First-principles data

r2SCAN with HSE06 band edges run on monoclinic zinc gold fluoride ZnAu2F8 [P21/c], interstitial F finished: ZPL energy for hole capture by the -1 charge state = 2.10 eV, relaxation energy E_rel (hole capture, initial charge -1) = 0.69 eV, PL band maximum ħω_max for radiative capture of a VBM hole in charge state -1 = 1.41 eV, emission linewidth at 300 K for hole capture by the -1 charge state = 0.46 eV